Calculated properties

PBEsol run on MgZnO2 (R-3m), +2.4% biaxial strain in the (0001) plane finished: out-of-plane strain normal to (0001) = -1.487 %